DFT results

Task: estimate the DD-PBE0 on HSE06 geometries result for substitutional Mg on the Hf site neighboring a Li interstitial defect (Mg_Hf–Li_i) in monoclinic hafnium oxide (defect charge 0, electron spin 1/2, point symmetry ~C1) (remark: this charge is never the stable one).
Answer: net spin on all the Hf atoms -0.03 electrons, net spin on all the Li atoms 0.00 electrons, net spin on all the Mg atoms 0.00 electrons and net spin on all the O atoms 1.03 electrons

Task: estimate the r²SCAN with HSE06 band edges result for substitutional B on the As site (B_As) in luzonite Ga0.75Al0.25As (P-43m) (alloy with an ordered atomic arrangement) (remark: a further charge may be stable).
Answer: highest stable charge 0.00 e and lowest stable charge -2 e

Task: estimate the HSE06 result for substitutional Ca on the Ga site neighboring a Li interstitial defect (Ca_Ga–Li_i) in β-gallium oxide (charge +1, spin 1/2, on the Ga site with 6 O at a mean 2.00 Å, about C1 symmetry, nucleus: Ga with 6 O at 1.94 to 2.07 Å, 4.39 Å from the atom with the most spin) (remark: the isotropic part lacks core polarization).
Answer: principal ⁶⁹Ga hyperfine value (smallest in size) -7.84 MHz, principal ⁶⁹Ga hyperfine value (middle in size) -10.1 MHz and principal ⁶⁹Ga hyperfine value (largest in size) -10.3 MHz

Q: What does RPBE give for a lone Cr ad-atom on Pd(100) (remark: the same calculation in r2SCAN+rVV10 missed its lab check on barriers; the slab's magnetism may be an artefact)?
A: The hopping diffusion barrier in the easiest direction is 0.713 eV and the barrier for exchange with a surface atom is 0.340 eV.

Q: What does r²SCAN with semicore states give for an In atom (bonded to 4 O at 2.06 to 2.11 Å) in a-InGaZnO (In:Ga:Zn = 3:1:1) (quenched sample no. 8, free of defects) (remark: such values missed their lab check, which had only other elements; a learned potential made the glass)?
A: The quadrupole coupling C_Q of ¹¹⁵In is -118 MHz.

Q: What does PBEsol on r²SCAN geometries give for one impact of a neutral 35 eV Ar atom on NH2- and NH-containing a-Si3N4 in a rearranged atomic configuration (incident along the normal, aimed at a point 0.1 Å from the highest Si atom, on a line that passes 0.60 Å from H 0.7 Å above the top and 0.66 Å from N at the top, slab at 0 K, at the moment of the greatest force on the projectile) (remark: not checked against measurements; one trajectory, not a mean; a learned potential made the glass)?
A: The potential energy (relative to the slab at rest and the projectile far away) is 9.39 eV.

Task: estimate the optB88-vdW//rev-vdW-DF2 result for the surface step H2O* + Cl* → HCl* + OH* on an Mo(110) slab carrying 8.9 preadsorbed Cl atoms per nm² (1.12 nm² surface supercell) (remark: the same calculation in rev-vdW-DF2 missed its lab check on clean surfaces' barriers; the layer rearranges into a higher form than its reference, and a lower one may exist).
Answer: activation barrier from the separately adsorbed reactants 0.55 eV and reverse activation barrier from the separately adsorbed products 0.76 eV

Q: What does LAK on r²SCAN geometries give for an O atom (bonded to 1 Ga and 2 Zn; 3.21 Å from the defect) at interstitial H (charge -1; as a hydroxyl; nearest metals Ga at 2.5 Å, Zn at 2.5 Å, Ga at 2.5 Å, Ga at 2.7 Å and Ga at 2.8 Å) in amorphous Ga-Zn oxide (Ga:Zn = 2:1) (remark: such values missed their lab check; a learned potential made the glass; metals trap two of the electrons)?
A: The quadrupole coupling C_Q of ¹⁷O is 4.98 MHz.

Task: estimate the ωB97M-V/SMD//B3LYP-D4 result for the first intermediate in the aqueous cleavage of the Si-H bond of Si(SiH3)2F-H (a cluster model of silicon) by NH2O⁻ (3 further explicit waters, etchant at 1 mol/L, associative path; at this point: adduct).
Answer: Si-H Wiberg bond order (bond to the leaving group) 0.90, intrinsic atomic orbital charge on the central Si 0.78 e, intrinsic atomic orbital charge on the leaving H -0.18 e and Si-O Wiberg bond order (new bond) 0.49

Task: estimate the r²SCAN+rVV10 result for perovskite-phase BaTiO3 with 1 bismuth and 1 sodium co-substituted for barium in every 8 formula units (lowest in energy of the arrangements tried, relaxed to σij = 0, Cm space group) (remark: not checked against measurements; functionals give different space groups).
Answer: mean bond length of Ti 1.935 Å, shortest bond of Ti 1.782 Å, effective coordination number of Ti 5, largest displacement of Ti from its ideal site 0.25 Å and largest displacement of O from its ideal site 0.10 Å

Q: What does LDA on rescaled PBEsol geometries give for the step edge parallel to [3-31] between (110) terraces of tungsten disilicide (C11b structure, unreconstructed, monolayer-high step) (remark: not checked against measurements; fitted to a few narrow terraces)?
A: The step-step repulsion coefficient A (in an energy per length of A/w² for terraces of width w) is 476 meV Å.

Q: What does r2SCAN give for C-doped InSb (F-43m, 9.0×10²⁰ cm⁻³, 6.25% of Sb sites substituted) (non-SOC calculation, ordered array of charge-neutral dopants, undoped r2SCAN+rVV10 cell parameters) (remark: not checked against measurements; the doped cell's gap is inverted)?
A: The shift of the valence band edge on doping (aligned at the host's cores) is 0.016 eV, the spectral weight kept by the valence band edge is 93 %, the share of the valence band edge on C is 2.6 %, the shift of the conduction band edge on doping (aligned at the host's cores) is -0.327 eV, the spectral weight kept by the conduction band edge is 87 % and the share of the conduction band edge on C is 4.1 %.

Task: estimate the HSE06 result for Ga on Al's site next to interstitial H in wurtzite AlN (P63mc) (charge 0, spin 1/2, about Cs symmetry, nucleus: Al with 4 N at 1.88 to 1.90 Å, 3.97 Å from the atom with the most spin) (remark: this charge is never the stable one; the isotropic part lacks core polarization).
Answer: isotropic ²⁷Al hyperfine coupling a 25.6 MHz and axial ²⁷Al hyperfine coupling b (A∥ = a + 2b) 2.73 MHz

Q: What does r²SCAN+rVV10 give for a loss peak (mostly the O-H stretch of weakly hydrogen-bonded OH bonded to Si) in the infrared difference spectrum (after less before, reacting groups only, field normal to the surface, 20 cm-1 line width) of the step Hf-O-H* + TiCl4 → Hf-O-TiCl3* + HCl (earlier: HfCl4 binds at O-H and loses Cl as HCl, then H2O replaces the grafted group's Cl with OH, releasing HCl (three times)) on low-cristobalite SiO2(101) (single-silanol coverage: 4.9 nm⁻²) (1.6 nm² supercell) (remark: such values missed their lab check in r2SCAN+rVV10; the product may have lower forms)?
A: The harmonic wavenumber is 3687 cm-1.

Q: What does RPBE on r²SCAN geometries give for vacancy-mediated Ni diffusion in titanium disilicide (Cmcm) (Si-site substitution plus Si vacancy, a < c < b cell convention) (remark: not checked against measurements; activation energies built on it missed their lab check)?
A: The migration barrier (within the (010) plane) is 1.27 eV, the upper bound on the migration barrier (in all three dimensions) is 2.24 eV and the top of the highest hop in which the guest moves (above the lowest guest-vacancy pair) is 1.27 eV.

Task: estimate the RPBE-D3(0) on r²SCAN+rVV10 geometries result for one S atom on a free-standing trigonal prismatic (1H) WSe2 monolayer with one top-plane Se atom removed (remark: r2SCAN+rVV10 missed the one such barrier measured; bonds of the sheet break open; partly strain, at r2SCAN+rVV10's lattice constant).
Answer: energy relative to the free atom (at the transition state for passing through) 0.70 eV and energy relative to an adatom on the pristine sheet (at the transition state for passing through) 2.38 eV